MgBeSe<sub>2</sub> (I-42d) was studied in DFT-r2SCAN, where its static dielectric constant used in the polaron calculation equals 7.6.
Within DFT-r2SCAN, ZnPtO<sub>3</sub> (R-3) is found to have a static dielectric constant used in the polaron calculation of 12.9.
AgZn<sub>2</sub>GaSe<sub>4</sub> (I-4) was studied in DFT-r2SCAN, where its static dielectric constant used in the polaron calculation equals 10.2.
Within DFT-r2SCAN, HfSeS (P3m1) is found to have a static dielectric constant used in the polaron calculation of 27.1.
MgSeS (P2<sub>1</sub>3) was studied in r2SCAN+rVV10, where its static dielectric constant used in the polaron calculation equals 9.2.